DFT results

orthorhombic (Pca2_1) Hf0.5Zr0.5O2(001) ferroelectric capacitor with W(110) electrodes at zero bias, 8 cation planes thick, ordered alloy, bcc W strained to fit the film, abrupt single-domain model, polarization counted from cubic fluorite, with 1 O added for each outermost cation at its top interface, polarized toward the top interface, at the interface that the polarization points toward | r2SCAN+rVV10 (remark: not checked against measurements) | areal density of Hf(film)–W(electrode) contacts: 13.9 per nm² | shortest distance from a film hafnium atom to an electrode tungsten atom: 3.02 Å | average length of interfacial contacts between Hf atoms of the film and W atoms of the electrode: 3.43 Å
shorted capacitor of polar (Pca21) Hf0.5Zr0.5O2 (001) on Ti-ended TiN(111) and under W(110), 8 cation planes thick, ordered alloy, rock-salt TiN and bcc W strained to fit the film, abrupt single-domain model, polarization counted from cubic fluorite, polarized away from the top interface, at the interface that the polarization points away from | r2SCAN+rVV10 (remark: not checked against measurements; the film became distorted at an interface) | areal density of Hf(film)–W(electrode) contacts: 15.1 per nm² | shortest distance from a film hafnium atom to an electrode tungsten atom: 2.91 Å | average length of interfacial contacts between Hf atoms of the film and W atoms of the electrode: 3.49 Å